Simulation summary

Q: What does PBEsol give for Li3BrICl [#9]?
A: The shear modulus (Hill average) is 6.23 GPa, the Young's modulus (Hill average) is 16.98 GPa, the highest zone-centre vibration of the computed cell is 369.9 cm⁻¹, the energy of mixing from Li3BrI2 and Li3BrCl2 in the Imm2 structure is 6.110 meV/atom, the Poisson's ratio (Hill average) is 0.362 and the longitudinal speed of sound in a polycrystal is 3.151 km/s.

Q: What does PBEsol give for K2Li2PtO4 [C2/m]?
A: The shear modulus (Hill average) is 40.24 GPa, the Young's modulus (Hill average) is 102.9 GPa, the Poisson's ratio (Hill average) is 0.279, the longitudinal speed of sound in a polycrystal is 4.919 km/s and the transverse speed of sound in a polycrystal is 2.723 km/s.

Task: estimate the MACE-MPA-0 (machine-learned potential) result for NaBaSrO6I [#216].
Answer: shear modulus (Hill average) 45.10 GPa, Young's modulus (Hill average) 113.4 GPa, highest zone-centre vibration of the computed cell 683.4 cm⁻¹, Poisson's ratio (Hill average) 0.257, longitudinal speed of sound in a polycrystal 5.064 km/s and transverse speed of sound in a polycrystal 2.897 km/s

Task: estimate the PET-OMat-S (machine-learned potential) result for Mn2FeAl [F-43m].
Answer: shear modulus (Hill average) 97.01 GPa, Young's modulus (Hill average) 230.9 GPa, elastic constant C11 207.1 GPa, elastic constant C12 82.62 GPa, elastic constant C44 130.6 GPa and Poisson's ratio (Hill average) 0.190

Q: What does MACE-MPA-0 (machine-learned potential) give for PtCoSi [P4/nmm]?
A: The shear modulus (Hill average) is 51.29 GPa, the Young's modulus (Hill average) is 142.5 GPa, the elastic constant C11 is 270.0 GPa, the elastic constant C12 is 167.6 GPa, the elastic constant C13 is 178.5 GPa and the elastic constant C33 is 358.7 GPa.

Q: What does PET-OMat-S (machine-learned potential) give for Ti2PtAl3 [#166]?
A: The shear modulus (Hill average) is 87.97 GPa, the Young's modulus (Hill average) is 217.0 GPa, the elastic constant C11 is 233.2 GPa, the elastic constant C12 is 65.73 GPa, the elastic constant C13 is 87.40 GPa and the elastic constant C33 is 285.1 GPa.

Task: estimate the PET-OMat-S (machine-learned potential) result for BaAg2InSn [#44].
Answer: shear modulus (Hill average) 10.85 GPa, Young's modulus (Hill average) 30.02 GPa, Poisson's ratio (Hill average) 0.383, longitudinal speed of sound in a polycrystal 2.879 km/s, transverse speed of sound in a polycrystal 1.252 km/s and elastic Debye temperature 138.4 K

Task: estimate the PET-OMat-S (machine-learned potential) result for NbWSi [Fmmm].
Answer: shear modulus (Hill average) 123.0 GPa, Young's modulus (Hill average) 313.8 GPa, Poisson's ratio (Hill average) 0.275, longitudinal speed of sound in a polycrystal 6.040 km/s, transverse speed of sound in a polycrystal 3.362 km/s and elastic Debye temperature 447.0 K

Task: estimate the SevenNet-l3i5 (machine-learned potential) result for TlNbO4 [#30].
Answer: shear modulus (Hill average) 35.12 GPa, Young's modulus (Hill average) 95.61 GPa, Poisson's ratio (Hill average) 0.361, longitudinal speed of sound in a polycrystal 4.648 km/s, transverse speed of sound in a polycrystal 2.167 km/s and elastic Debye temperature 306.1 K

Task: estimate the SevenNet-l3i5 (machine-learned potential) result for Al3PBi2 [#156].
Answer: shear modulus (Hill average) 15.10 GPa, Young's modulus (Hill average) 40.91 GPa, elastic constant C11 60.26 GPa, elastic constant C12 34.83 GPa, elastic constant C13 37.62 GPa and elastic constant C33 89.78 GPa

Q: What does PET-MAD-S 1.6 (machine-learned potential) give for Ba2Ra4As3I3 [#2]?
A: The shear modulus (Hill average) is 9.94 GPa, the Young's modulus (Hill average) is 25.87 GPa, the highest zone-centre vibration of the computed cell is 142.2 cm⁻¹, the energy of mixing from Ra2AsI and Ba2AsI in the R-3m structure is -30.47 meV/atom, the Poisson's ratio (Hill average) is 0.302 and the longitudinal speed of sound in a polycrystal is 2.533 km/s.

Q: What does rVV10 give for CoZnI3Br [P1]?
A: The shear modulus (Hill average) is 4.37 GPa, the Young's modulus (Hill average) is 11.58 GPa, the largest spin moment on one atom is 2.317 μB and the Poisson's ratio (Hill average) is 0.325.

Q: What does rVV10 give for Li2RuBr6 [R-3]?
A: The shear modulus (Hill average) is 10.97 GPa, the Young's modulus (Hill average) is 28.14 GPa, the elastic constant C11 is 45.42 GPa, the elastic constant C12 is 15.07 GPa, the elastic constant C13 is 11.30 GPa and the elastic constant C33 is 31.61 GPa.

Task: estimate the PBEsol result for Ag2SnSTeSe [#9].
Answer: shear modulus (Hill average) 13.18 GPa, Young's modulus (Hill average) 36.35 GPa, highest zone-centre vibration of the computed cell 278.9 cm⁻¹, energy of mixing from Ag2SnSSe2 and Ag2SnSTe2 in the Cmc21 structure 2.015 meV/atom, Poisson's ratio (Hill average) 0.379 and longitudinal speed of sound in a polycrystal 3.413 km/s

Task: estimate the SevenNet-l3i5 (machine-learned potential) result for BaLaZn2Si2 [#164].
Answer: shear modulus (Hill average) 23.81 GPa, Young's modulus (Hill average) 62.53 GPa, elastic constant C11 103.9 GPa, elastic constant C12 41.58 GPa, elastic constant C13 38.95 GPa and elastic constant C33 67.24 GPa

Q: What does MACE-MPA-0 (machine-learned potential) give for Hg2OTe [#8]?
A: The shear modulus (Hill average) is 9.25 GPa, the Young's modulus (Hill average) is 25.88 GPa, the highest zone-centre vibration of the computed cell is 373.4 cm⁻¹, the Poisson's ratio (Hill average) is 0.400, the longitudinal speed of sound in a polycrystal is 2.511 km/s and the transverse speed of sound in a polycrystal is 1.027 km/s.